Simulation summary

monoclinic In4BP3Sb2 [Cm] by PET-OMat-S+D3(BJ) (machine-learned potential) -> mean atomic volume 25.1 Å³/atom
rhombohedral B5AlN6 [R3], uniaxially strained by +1% along [0001] by PBE -> mean atomic volume 6.7 Å³/atom